Computed values

rVV10 predicts that Mo1 W7 in P-4m2 has a cell volume per atom of 17 Å³/atom.